{"formula": "YCoSi3", "sg": "Cmmm", "xc": "DFT (r2SCAN)", "unscreened free-electron (Drude) plasma energy [eV]": 3.77, "minimum unscreened ħω_p over polarizations [eV]": 2.82, "position of the lowest plasmon resonance [eV]": 17.63, "αs (opaque sample) [%]": 51, "luminous transmittance T_lum for a 10 nm thin film [%]": 31, "width of the hyperbolic region [eV]": 0.00}
{"formula": "Gd3AuO6", "sg": "P-1, no. 2", "xc": "DFT (r2SCAN)", "E(VB) − E(VB−1) in the spin channel of the valence-band maximum [eV]": 0.01}
{"formula": "Sr2InZrO6", "sg": "P2_1/c, no. 14", "xc": "DFT (r2SCAN)", "bulk modulus K [GPa]": 133}
{"formula": "Ti3Fe2Ru", "sg": "P4/mmm, no. 123", "xc": "DFT (r2SCAN)", "shortest Ti–Fe distance [angstrom]": 2.57, "shortest Ti–Ru distance [angstrom]": 2.63}
{"formula": "CaHf(AsO4)2", "sg": "I-4m2, no. 119", "xc": "r²SCAN shifted to the HSE06 gap", "refractive index n (λ → ∞)": 1.84, "optical dielectric constant": 3.38, "real refractive index (589 nm)": 1.86, "long-wavelength refractive-index anisotropy": 0.114, "birefringence value (Δn) at λ = 589 nm": 0.119, "Abbe number Vd": 52}
{"formula": "ScPd2In7", "sg": "I4/mmm, no. 139", "xc": "DFT (r2SCAN)", "width of the hyperbolic region [eV]": 0.00, "mean ε2 over 800–2500 nm (interband only, no Drude term)": 40}
{"formula": "Ba4Zn", "sg": "Pm-3m, no. 221", "xc": "DFT (r2SCAN)", "shortest Ba–Zn distance [angstrom]": 3.34, "NN Ba–Ba separation [angstrom]": 4.72}
{"formula": "La5As4Te", "sg": "C2/m, no. 12", "xc": "r²SCAN+rVV10", "La 5d PDOS per atom integrated over occupied states": 1.9, "La 4f PDOS per atom integrated over occupied states": 0.2, "mean energy of the filled lanthanum 4f states measured from the Fermi level [eV]": -2.05, "As 4s PDOS per atom integrated over occupied states": 1.5, "mean energy of the filled arsenic 4s states measured from the Fermi level [eV]": -10.29, "As 4p PDOS per atom integrated over occupied states": 3.8}
{"formula": "Sc7As2Te2", "sg": "Imm2, no. 44", "xc": "DFT (r2SCAN)", "stiffness matrix element C11 [GPa]": 148, "stiffness matrix element C12 [GPa]": 59.5, "stiffness matrix element C13 [GPa]": 48.6, "stiffness matrix element C22 [GPa]": 116, "stiffness matrix element C23 [GPa]": 46.0, "stiffness matrix element C33 [GPa]": 144}
{"formula": "CsAlTe3", "sg": "P2_1/c, no. 14", "xc": "r²SCAN+rVV10", "stiffness matrix element C46 [GPa]": 1.9}
{"formula": "La6Rh2Ir", "sg": "P2_1/c, no. 14", "xc": "DFT (r2SCAN)", "lanthanum 5d density of states at the Fermi energy per eV per lanthanum atom": 1.10, "lanthanum 4f density of states at the Fermi energy per eV per lanthanum atom": 0.099, "rhodium 4d density of states at the Fermi energy per eV per rhodium atom": 0.22, "iridium 5d density of states at the Fermi energy per eV per iridium atom": 0.17}
{"formula": "Ag5InSn2", "sg": "I4/mmm, no. 139", "xc": "DFT (r2SCAN)", "remark": "metallic, and in good metals electrons carry most of the heat", "B/G ratio": 5.82, "longitudinal acoustic velocity [km s⁻¹]": 3.23, "transverse speed of sound [km s⁻¹]": 1.21, "vm [km s⁻¹]": 1.37, "ΘD [K]": 151, "amorphous limit of the lattice thermal conductivity [W/m·K]": 0.43}
{"formula": "ScAu4Al3", "sg": "R-3m, no. 166", "xc": "DFT (r2SCAN)", "intraband plasma frequency [eV]": 5.66, "root-mean-square Fermi velocity [×10⁵ m/s]": 7.40, "bulk resistivity × electron mean free path [×10⁻¹⁶ Ω m²]": 12.2, "ωp,min [eV]": 5.52, "maximum plasma frequency [eV]": 5.93, "ρ × λ (best axis) [×10⁻¹⁶ Ω m²]": 11.7}
{"formula": "KNpH2Cl8", "sg": "P-1", "xc": "r²SCAN+rVV10", "electron effective mass along a direction 3° from [001] [m0]": 17, "effective mass of electrons at an angle of 2° to the crystallographic a axis [m0]": 27}
{"formula": "Gd2Mo2C3", "sg": "C2/m", "xc": "DFT (r2SCAN)", "reflectance at a wavelength of 450 nm [%]": 41, "reflectance at a wavelength of 550 nm [%]": 43, "reflectance at a wavelength of 633 nm [%]": 47, "reflectance at a wavelength of 650 nm [%]": 48}
{"formula": "Y5ZnTe4", "sg": "I4/m, no. 87", "xc": "r²SCAN+rVV10", "theoretical E_gap [eV]": 0.00}